DFT results

HSE06 predicts that a Cu_Ga center in hexagonal gallium nitride (charge +1, spin 3/2, about C3v symmetry, nucleus: Ga with 4 N at 1.94 to 1.95 Å, 5.51 Å from the atom with the most spin, mean of 3 alike) (remark: the isotropic part lacks core polarization) has an isotropic ⁶⁹Ga hyperfine coupling a of -3.05 MHz and an axial ⁶⁹Ga hyperfine coupling b (A∥ = a + 2b) of 0.14 MHz.